We ran rev-vdW-DF2 on HI* → H* + I* on Al/Ni-terminated NiAl(110) (remark: not checked against measurements) and found that its reaction energy (each species adsorbed separately) is -1.55 eV.